{"compound": "diamond cubic silicon", "system": "pair made of substitutional Te and substitutional Ge, charge 0, atom: Te with 3 Si at 2.63 to 2.66 Å and 1 Ge at 2.76 Å, part of the defect", "method": "r2SCAN ΔSCF", "remark": "such values missed their lab check, which had only other elements; one k-point can split like atoms by about 0.3 eV", "initial-state contribution to the Te 3d core-level shift relative to substitutional Te on the Si site in charge state +2 [eV]": -1.11}